crystal; space group; system; theory; remark; result
amorphous indium gallium oxide with an atomic In:Ga ratio of 1:1; -; "O atom (bonded to 1 In and 2 Ga; 2.74 Å from the defect) at interstitial H (charge +1; as a hydroxyl; nearest metals Ga at 2.5 Å, Ga at 2.7 Å, In at 2.7 Å, In at 2.7 Å and Ga at 2.8 Å)"; r2SCAN; "such values missed their lab check; a learned potential made the glass"; "quadrupole coupling C_Q of ¹⁷O 6.15 MHz; field-gradient asymmetry η 0.37"
antipolar Pbca phase of Hf₀.₅Zr₀.₅O₂ with Sb substituted on 18.8% of the cation sites and 4.69% of the O sites vacant for charge compensation; -; 0 GPa, Hf₁₃Zr₁₃Sb₆O₆₁ quasirandom supercell, single configuration; r²SCAN+rVV10; the antipolar phase is strongly distorted; volume per cation site 34.31 Å³
the reaction CH3C(CH)CH2* → CH2C(CH)CH2* + H* on Ru(10-15); -; -; harmonic transition-state theory on r²SCAN+rVV10//rev-vdW-DF2; the same calculation in rev-vdW-DF2 missed its lab check on barriers; "log10 of the forward rate constant in s⁻¹ (200 °C) 13.0; log10 of the forward rate constant in s⁻¹ (300 °C) 13.1; log10 of the forward rate constant in s⁻¹ (400 °C) 13.1; log10 of the backward rate constant in s⁻¹ (300 °C, per site at unit coverages) 5.7"
amorphous HfO2 on amorphous InGaZnO4; -; "In atom (bonded to 5 O at 2.08 to 2.18 Å; 2.6 Å from the defect's centre; 4.5 Å into the amorphous InGaZnO4 from the interface) at an O vacancy (charge 0; 5.2 Å into the amorphous InGaZnO4 from the interface) in a stack"; PBEsol ΔSCF on HSE06 geometries; "atoms' shifts narrowly missed their lab check; one small model of the interface"; "core-level In 3d binding-energy shift (relative to the same atom without the defect) 0.23 eV; initial-state part of the In 3d shift (relative to the same atom without the defect) 0.31 eV; final-state (screening) part of the In 3d shift (relative to the same atom without the defect) -0.08 eV"
amorphous InGaZnO_x (In/Ga/Zn molar ratio 10/1/1); -; "O atom (neighbours In at 2.07 Å (which has 5 O), In at 2.12 Å (5 O), In at 2.16 Å (5 O); 2.6 Å from the defect) at an O vacancy (charge +2; the missing O was bonded to 3 In and 1 Zn; nearest metals Zn at 2.3 Å, In at 2.3 Å, In at 2.4 Å, In at 2.7 Å and Zn at 3.1 Å)"; r2SCAN; "not checked against measurements; a learned potential made the glass; without the cell's charged background, about 0.2 eV higher per unit of positive charge; with the core hole its sign may differ"; "initial-state O 1s binding-energy shift (relative to its element's mean in the defect-free film) 0.54 eV; initial-state O 1s binding-energy shift (relative to the same atom without the defect) 0.69 eV"
amorphous indium zinc oxide with an atomic In:Zn ratio of 5:1; -; "O atom (bonded to 3 In; 2.94 Å from the defect) at interstitial H (charge -1; as a hydroxyl; nearest metals In at 2.5 Å, In at 2.6 Å, In at 2.6 Å, In at 2.7 Å and In at 3.0 Å)"; HSE06 on r²SCAN geometries; "such values missed their lab check; a learned potential made the glass; it may ionize in a larger cell; metals trap two of the electrons, and in HSE06 such forms are almost never as stable as charge +1; includes a lasting rearrangement of the glass"; quadrupole coupling C_Q of ¹⁷O 5.36 MHz
one Rh atom on free-standing monolayer 1H-TaS2 with two S vacancies, one in each face and as close as they can be; -; where it lands; rev-vdW-DF2; -; "Bader charge of Rh -0.78 e; Hirshfeld moment of Rh 0.00 μB; net spin moment 0 μB; shortest Rh-Ta distance 2.44 Å"
isolated system of one neutral copper atom and one neutral molybdenum atom; -; lowest potential curve found, separated-atom asymptote set to zero; scalar-relativistic Hartree-Fock; not checked against measurements; "interaction energy (0.7 Å apart) 559.8 eV; interaction energy (0.8 Å apart) 321.2 eV; interaction energy (0.9 Å apart) 194.0 eV; interaction energy (1 Å apart) 121.5 eV; interaction energy (1.1 Å apart) 77.85 eV; interaction energy (1.2 Å apart) 51.00 eV"
gas-phase reaction cod → cyclo[CCH2CH2CHCHCH2CH2CH] + H; -; cod: 1,5-cyclooctadiene; a collision-limit estimate on PBE0-D3(BJ) with Lindemann falloff; not checked against measurements; log10 of an upper bound on the rate constant in s⁻¹ (300 °C, in 100 Pa of N2) -20.8
Si on Mo sites at the (211) twin boundary in C11b MoSi₂; -; antisite coverage of 1 atom per 0.85 nm²; RPBE; "not checked against measurements; the antisite atom relaxes over 1 Å off that site"; segregation energy from a substitutional site in bulk MoSi2 (negative if bound) (most stable site) -2.39 eV
amorphous WO₃ with 4.1 × 10¹⁴ OH/cm² (model of W native oxide); -; reaction pyridine → C5H4N* + H* (by C-H scission), supercell area 1.46 nm², p_gas = 10 Pa; transition-state theory on HSE06-D3(BJ)//r²SCAN+rVV10; "r2SCAN+rVV10 missed its lab check on sticking probabilities; a lower path may exist; one patch of a glass that a learned potential made; the product can fall back, so it assumes a further step that takes 1 s; with estimated vibrations"; "log10 of the net rate per site in s⁻¹, ignoring competing reactions (150 °C) -19.8; log10 of the net rate per site in s⁻¹, ignoring competing reactions (250 °C) -17.8; log10 of the net rate per site in s⁻¹, ignoring competing reactions (350 °C) -16.9; log10 of the net rate per site in s⁻¹, ignoring competing reactions (450 °C) -16.3"
an O vacancy with added H and F near the interface of amorphous HfO2 on amorphous In2O3; -; 0.0 Å into the amorphous HfO2 from interface 1; HSE06; "one site in one model; shallow levels aren't counted"; stable charge across the gap of amorphous In2O3 2 e
C; Fd-3m; substitutional Y (Y(C)), dopant-favourable growth limit, (Δμ_Y, Δμ_C) = (-1.45, 0.12) eV with respect to the elements; r²SCAN with HSE06 band edges; "not converged with the cell's size; not checked against measurements"; "formation energy with Fermi level at valence band top (charge +1) 16.95 eV; formation energy with Fermi level at valence band top (charge 0) 18.12 eV; formation energy with Fermi level at valence band top (charge -1) 20.60 eV; formation energy with Fermi level in mid gap 17.95 eV"
melt-quenched amorphous InGaZnO₄ (quench rate 270 K/ps); -; "Ga atom (neighbours O at 1.87, 1.88 and 1.91 Å; H at 1.52 Å; nearest metal Ga at 2.89 Å; 1.52 Å from the defect) at interstitial H (charge -1; as H on metal; nearest metals Ga at 1.5 Å, Zn at 2.5 Å, In at 2.6 Å, Zn at 2.9 Å and In at 3.3 Å)"; HSE06 ΔSCF on r²SCAN geometries; "not checked against measurements; a learned potential made the glass; usually not the lowest form at this charge; without the cell's charged background, about 0.2 eV higher per unit of positive charge"; core-level Ga 2p binding-energy shift (relative to its element's mean in the defect-free film) -0.20 eV
gaseous Fe(CO)4(NH3); -; name: amminetetracarbonyliron; ωB97X-D3(BJ); -; "shortest Fe-C distance (center to ligand) 1.782 Å; longest Fe-C distance (center to ligand) 1.808 Å; Fe-N distance 2.089 Å; smallest C-Fe-C angle 91 degrees; largest C-Fe-C angle 120 degrees; smallest C-Fe-N angle 89 degrees"
a vacancy of O at the 180° domain wall on (100) in polar orthorhombic (Pca21) HfO2; -; with the tetragonal pattern kept and the polar layers in register, charge +2, defect at (0.25, 0.75, 0.25) of the non-polar parent's cell, 3-fold O site, one defect per 51 Å² of wall, wall moving with oxygen staying in its cation tetrahedron; HSE06 on r²SCAN+rVV10 geometries; "not checked against measurements; the defect changes its form as the wall passes; a layer can be half reversed, so the wall's places are only nominal; the wall slides freely from some places; the fixed cell favours places midway through a step; depends on the cell's width; a well on the path isn't counted; uncorrected for its images' field, which can attract the wall"; "highest overall climb for the wall to pass the defect (easier direction) 0.860 eV; highest overall climb for the wall to pass the defect (harder direction) 0.869 eV"